formula  symmetry  system  method  remark  ΔEf [eV]
Hg2CdS2Se  C2  neutral sulfur-site vacancy, 24-site supercell, all Δμ = 0 relative to the elemental phases  rVV10  -  1.5
SnGaHf4N2  P-6m2  neutral oxygen interstitial, 32-site supercell, all Δμ = 0 relative to the elemental phases  PBEsol  -  -3.0
AlWNb6  Pm-3  neutral tungsten-site vacancy, 32-site supercell, all Δμ = 0 relative to the elemental phases  r2SCAN  -  3.0
Al2Mo5Ti  P-4m2  neutral titanium on the aluminum site, 32-site supercell, all Δμ = 0 relative to the elemental phases  HSE06  doubtful: it includes the strain energy of another functional's geometry  0.7
Al5InSb6  Pm  neutral antimony-site vacancy (site 5 of 6), 24-site supercell, all Δμ = 0 relative to the elemental phases  SCAN  doubtful: it includes the strain energy of another functional's geometry  3.8
TaWS4  R3m  neutral Ta vacancy, 24-atom cell, from the pure elements  GAM  doubtful: it includes the strain energy of another functional's geometry  4.5
HgAg2GeS2Se2  C2  neutral sulfur on the selenium site, 32-site supercell, all Δμ = 0 relative to the elemental phases  PBEsol  -  -0.1
HfPd4In3  I4/mmm  neutral Pd-on-Hf antisite, 32-atom cell, from the pure elements  HSE06  doubtful: it includes the strain energy of another functional's geometry  0.9